Calculated properties

compound	space group	system	theory	remark	result
GeSiO4	No. 152	O-site F (F_O), 6c site (0.13, 0.72, 0.79)	HSE06	-	(+/0) charge transition level above the VBM 4.35 eV; donor ionization energy (+/0) 2.16 eV; acceptor ionization energy (0/-) 4.52 eV; (0/-) charge transition level below the CBM 1.98 eV
wurtzite AlN	P63mc	Sc on Al's site next to interstitial H	HSE06	-	(+/-) charge transition level above the VBM 3.21 eV; (+/-) charge transition level below the CBM 2.39 eV
Au3SnP7	No. 11	P-site Si (Si_P), Wyckoff 4f, x = 0.17, y = 0.08, z = 0.83	r2SCAN with HSE06 band edges	-	acceptor ionization energy (0/-) 0.02 eV; (0/-) charge transition level below the CBM 0.46 eV
Cd3O2S	No. 9	Cd-site vacancy (V_Cd), on the 4a site, fractional coordinates 0.06, 0.23, 0.51	HSE06	further charges may be stable	(+/0) charge transition level above the VBM 1.13 eV; donor ionization energy (+/0) 0.01 eV